DFT results

InGeWO6 (P42nm) by r2SCAN+U -> F_vib(50 K) 73 meV per atom, F_vib(100 K) 72 meV per atom, F_vib(200 K) 64 meV per atom, F_vib(298 K) 50 meV per atom, F_vib(600 K) -28 meV per atom, F_vib(1000 K) -187 meV per atom